First-principles data

At the optB86b-vdW level, an antiparallel bilayer of GaSe midway between AbbA BaaB and AbbA CbbC stacking (stacking sequence read from the bottom up, capital letters denote anions) (remark: not checked against measurements; sensitive to the choice of valence shells) shows an energy relative to AbbA BaaB stacking of 13.08 meV per unit cell and an interlayer spacing between the facing atomic planes of 3.333 Å.
At the r²SCAN+rVV10 level, an antiparallel bilayer of GaSe-type AlTe on InSe with its upper layer shifted 7/12 of the cell's long diagonal from AbbA AccA stacking (sites lettered from the bottom, anions in capitals, strained to a common lattice, AbbA BaaB is at 1/3) (remark: not checked against measurements) shows an energy relative to AbbA BaaB stacking of 10.87 meV per unit cell, an interlayer spacing between the facing atomic planes of 3.418 Å and an electrostatic potential step (vacuum above minus below) of 105.7 mV.